DFT results

Q: What does HSE give for RbAlO2 in Fd-3m?
A: The electronic contribution to the dielectric constant is 2.60, the index of refraction is 1.61, the refractive index anisotropy (Δn) is 0.000, the reflectance R (hν < Eg) is 0.055 and the clamped-ion polarisability is 5.37 Å³ per formula unit.